Calculated properties

Task: estimate the r2SCAN+rVV10 result for amorphous HfO2 with 6.7 OH per nm², after replacing 3.3 OH per nm² by Cl (1.20 nm² cell) (remark: a rebuilt layer, which a real surface needn't reach; one patch of a glass that a learned potential made).
Answer: number of broken back bonds in the cell 1

Q: What does r2SCAN+rVV10 give for Si(110):H, one H on each top Si atom, after substituting F for 0.8 H per nm² (cell area 1.25 nm²)?
A: The number of broken back bonds in the cell is 0.0.

Q: What does r2SCAN+rVV10 give for the clean Cu(110) surface after uptake of 1.4 Br atoms/nm² (cell area 0.72 nm²)?
A: The number of broken back bonds in the cell is 0.0.

Task: estimate the r2SCAN+rVV10 result for initially bare bixbyite In2O3(111), after replacing 5.1 O per nm² by 2 F each (1.78 nm² cell) (remark: a rebuilt layer, which a real surface needn't reach).
Answer: number of broken back bonds in the cell 2